Simulation summary

Compound  Space group  Case  Theory  Remark  Result
a-InGaZnO4 (cooling rate 270 K/ps)  -  Zn atom (neighbours O at 1.92, 1.98 and 2.00 Å; H at 1.70 Å; nearest metal Zn at 2.82 Å; 1.7 Å from the defect) at interstitial H (charge -1; as H on metal; nearest metals Zn at 1.7 Å, In at 1.8 Å, Ga at 2.5 Å, Zn at 3.3 Å and Zn at 3.3 Å)  HSE06 on r2SCAN geometries  such values missed their lab check; a learned potential made the glass; usually not the lowest form at this charge  quadrupole coupling C_Q of ⁶⁷Zn 23.5 MHz; field-gradient asymmetry η 0.73
clean (0001) surface of ruthenium  -  N atom (bonded to 2 C and Hf) of intact adsorbed Hf(NEtMe)4, areal coverage of 0.63 per square nanometer  r2SCAN on r2SCAN+rVV10 geometries  -  Bader charge of N (ground state) -1.28 e
rearranged bare monoclinic HfO2(001) after adsorption of 17.1 HF/nm²  -  removal of one surface atom as H2O(g), 1.05 nm² surface cell  r2SCAN+rVV10  not checked against measurements; a rebuilt layer, which a real surface needn't reach; an upper bound  removal energy (at the easiest site found, with any ligands taken from the surface) 0.82 eV
F/a-SiO2 at 4.1 F atoms nm⁻²  -  C atom (bonded to H, C and N; one of 2 alike) of intact adsorbed imidazole, areal coverage of 0.69 per square nanometer  r2SCAN ΔSCF on r2SCAN+rVV10 geometries  its lab check passed, but had no case like this; one small patch, and a learned potential made the glass; the surface is metastable, as it has a lower form  core-level C 1s binding energy (from the vacuum level of the adsorbate-free surface, calibrated to one measured line) 292.18 eV
hexagonal GaN (gallium(III) nitride)  No. 186  In on Ga's site at the I1 stacking fault on (0001), charge state 0  DFT-r2SCAN  not checked against measurements  segregation energy (on the site nearest the fault plane, negative if bound) -0.003 eV; change in the fault energy per 1% of sites (estimated for a dilute random solution) 0.4 mJ/m²
In2O3 (amorphous)  -  O atom (bonded to 4 In; 2.96 Å from the defect) at interstitial H (charge -1; as a hydroxyl; nearest metals In at 2.7 Å, In at 2.7 Å, In at 2.8 Å, In at 3.0 Å and In at 3.1 Å)  LAK on r2SCAN geometries  such values missed their lab check; a learned potential made the glass; it may ionize in a larger cell; metals trap two of the electrons, and in HSE06 such forms are almost never as stable as charge +1  quadrupole coupling C_Q of ¹⁷O 1.43 MHz
SnF4 (bulk)  I4/mmm  etch reaction SnF4(s) + 4 Hhfac(g) → Sn(hfac)4(g) + 4 HF(g)  RPBE//r2SCAN+rVV10  only r2SCAN+rVV10 has a lab check's verdict  overall reaction energy per atom removed 1.86 eV
Si(111) with every top Si atom bearing a single H  -  etch step (*Si)GeH2(OH) + HF(g) → *SiH + GeH2F(OH)(g) (HF breaking the last Ge-Si back bond), 1.15 nm² surface cell  transition-state theory on rev-vdW-DF2//r2SCAN+rVV10  r2SCAN+rVV10 missed its lab check on barriers  log10 of the rate of crossing the barrier in s⁻¹ (from the gas at 1 Torr, per free site, 25 °C) -19.1; log10 of the rate of crossing the barrier in s⁻¹ (from the gas at 1 Torr, per free site, 250 °C) -9.8; log10 of the rate of crossing the barrier in s⁻¹ (from the gas at 1 Torr, per free site, 600 °C) -4.7; log10 of the rate constant of crossing the barrier in s⁻¹ (from the adsorbed state, 25 °C) -17.2; log10 of the rate constant of crossing the barrier in s⁻¹ (from the adsorbed state, 250 °C) -4.4; log10 of the rate constant of crossing the barrier in s⁻¹ (from the adsorbed state, 600 °C) 2.4
reaction MoH(Cp)* → Mo(Cp)* + H* on Mo(111)  -  -  harmonic transition-state theory on optB88-vdW//rev-vdW-DF2  the same calculation in rev-vdW-DF2 missed its lab check on barriers  log10 of the forward rate constant in s⁻¹ (200 °C) 12.0; log10 of the forward rate constant in s⁻¹ (300 °C) 12.2; log10 of the forward rate constant in s⁻¹ (400 °C) 12.4; log10 of the backward rate constant in s⁻¹ (300 °C, per site at unit coverages) 10.3